Computed values

r2SCAN with spin–orbit coupling predicts that V2MoAu (space group P4/nmm) has a magnetic anisotropy constant K of -0.042 MJ/m³ and a magnetic anisotropy energy (MAE) of -0.016 meV per magnetic atom.
r²SCAN gives CsKBiF6 (space group P-31c) an effective mass of electrons in the (001) plane of 33 m_0 and a conduction-band effective mass along c of 38 m_0.
HSE gives BaCdIO6 (space group P312) a calculated band gap of 0.41 eV.
r²SCAN predicts that ScRhIr2B2 (space group Cmmm) has a B NQCC (absolute value) of 0.082 MHz.
r2SCAN with HSE06 band edges gives a substitutional Al impurity at the Zn site in AgZn2GaO4 (space group I-42m) (chemical potential limit: equilibrium with host decomposition phases) (remark: further charges may be stable) a formation energy (charge +1, Fermi level at VBM) of -0.32 eV.
r²SCAN gives the Mössbauer signal from 197Au nuclei in PdAgAu2 (space group P4/mmm) a ΔE_Q(Au) of 0.34 mm/s, a V_zz at the Au nucleus of 3.22 ×10²¹ V/m² and an EFG asymmetry (Au) of 0.00.
r²SCAN gives the Mössbauer signal from 197Au nuclei in PdAuSe4 (space group C2/m) a ΔE_Q(Au) of -1.95 mm/s, a V_zz at the Au nucleus of -18.3 ×10²¹ V/m² and an EFG asymmetry (Au) of 0.05.
r2SCAN with spin–orbit coupling predicts that FeNiPt2 (space group P4/mmm) has a μ_orb of Fe (spins ∥ c) of 0.070 μ_B, a μ_orb of Ni (spins ∥ c) of 0.046 μ_B, a μ_orb of Pt (spins ∥ c) of 0.091 μ_B, a μ_orb of Fe (spins ∥ a) of 0.084 μ_B, a μ_orb of Ni (spins ∥ a) of 0.019 μ_B and a μ_orb of Pt (spins ∥ a) of 0.103 μ_B.
r2SCAN with spin–orbit coupling predicts that La12Co6Sn (space group Im-3) has a μ_orb of La (spins ∥ c) of -0.005 μ_B.
r²SCAN predicts that Ni9RuGa2 (space group P4/mmm) has a spin-wave stiffness coefficient of 854 meV Å² and an exchange stiffness of 15 pJ/m.
r2SCAN+rVV10 gives platinum(IV) sulfate (space group C2/m) (at 300 kelvin) a median phonon lifetime (heat-carrying modes, minimum-κ direction) of 7.2 ps.
r2SCAN with HSE06 band edges predicts that N vacancy in Hf2N2S (space group P-3m1) (in the growth that favours it most) (remark: further charges may be stable) has an energy of defect formation with the Fermi level at the gap centre of 0.08 eV.